{"compound": "Ge(100)-(2×1) with the dangling bond of every dimer atom saturated by one H", "system": "In atom (in C2H6In; bonded to 2 C, and to Ge of the surface) of the adsorbed product of the step Ge-H* + InMe3 → Ge-InMe2* + CH4, coverage 0.78 per nm²", "method": "r²SCAN+rVV10", "remark": "the product may have lower forms", "indium–carbon bond length [Å]": 2.16, "adsorbate–substrate bond distance d(In–Ge) [Å]": 2.64, "height relative to the topmost heavy atom of the surface before adsorption [Å]": 2.1}